Computed values

According to r²SCAN+rVV10 on rev-vdW-DF2 geometries, an ordered monolayer of the phosphonic acid C6H6F9O3P (R-PO(OH)2 → RPO3H* + H*, R = 1H,1H,2H,2H-perfluorohexyl, H* on a surface anion) on clean Cu₂O(111) surface (remark: this kind of calculation missed its lab check; a non-stoichiometric surface may be more stable; at one density or more, includes a rearrangement of the surface; at one density or more, a proton has passed between the heads, so the equation gives their average form; at one density or more, protons moved, so the layer isn't quite the equation's product) has an optimal packing density among 1.61, 2.15 and 3.23 (lowest energy per molecule) of 2.15 molecules/nm².
According to r²SCAN+rVV10 on rev-vdW-DF2 geometries, an ordered monolayer of the thiol C12H10S (R-SH → RS* + ½ H2, R = biphenyl-4-yl) on bare W(110) (remark: this kind of calculation missed its lab check) has an optimal packing density among 3.54, 4.04 and 4.72 (lowest energy per molecule) of 3.54 molecules/nm².
At the BEEF-vdW on rev-vdW-DF2 geometries level, an ordered monolayer of the thiol C10H5F17S (R-SH → RS* + H*, R = 1H,1H,2H,2H-perfluorodecyl, H* on a surface anion) on bare monoclinic HfO₂(1̄11) substrate (remark: this kind of calculation missed its lab check; at one density or more, protons moved, so the layer isn't quite the equation's product) shows a most favorable packing density by energy per molecule (2.29 or 3.44) of 2.29 molecules/nm².
At the r²SCAN+rVV10 on rev-vdW-DF2 geometries level, an ordered monolayer of the thiol C12H26S (R-SH → RS* + ½ H2, R = dodecyl) on pristine Cu(100) (remark: this kind of calculation missed its lab check; without the metal adatoms that real thiolates bind) shows an optimal packing density among 3.94, 4.51 and 5.26 (lowest energy per molecule) of 3.94 molecules/nm².